{"formula": "O-vacancy complex with 2 N in place of 2 neighboring O, near the interface between amorphous HfO2 and the amorphous In2O3 beneath it", "case": "depth in a-HfO2 = 5.4 Å, relative to interface 1", "xc": "DFT-r2SCAN", "remark": "one site in one model; one charge is only metastable; a nearby site is lower; a lower state of another sort isn't counted; the defect moves or rebonds away from this site; includes a wider rearrangement of the stack; an unsure charge correction; the same calculation in HSE06 missed its lab check", "+4/+3 trap level above the valence band edge of amorphous In2O3 [eV]": 3.03}